r2SCAN+U run on SrCo3O6 in C2221 finished: net spin moment = 0.00 μB per atom
r²SCAN run on ScPdB in F-43m finished: net spin moment = 0.12 μB per atom
r2SCANh run on Sr₂NbO₃N in Aem2 finished: net spin moment = 0.00 μB per atom
r2SCAN+rVV10 run on Bi2ScGaO6 in R3 finished: net spin moment = 0.00 μB per atom